First-principles data

Task: estimate the r²SCAN result for rhombohedral BaPtS₆ (space group No. 148).
Answer: volume 21.9 Å³/atom

Task: estimate the r²SCAN result for Sr2Al2SnSi (space group Imm2).
Answer: volume 27.1 Å³/atom

Q: What does GGA-PBEsol give for tetragonal ClFSn (space group No. 129)?
A: The calculated band gap is 2.26 eV.

Q: What does derived from perturbation theory for the dielectric response (r2SCAN) give for triclinic Br₃ClLi₂O₄ (space group No. 2)?
A: The birefringence within the layers is 0.134.